Computed values

r2SCAN + SOC gives Cd3Sr4Li2P6 (Cmcm) a valence spin splitting of 0.00 meV, a valence spin splitting coefficient α of 0.00 eV Å, a conduction spin splitting of 0.00 meV and a conduction spin splitting coefficient α of 0.00 eV Å.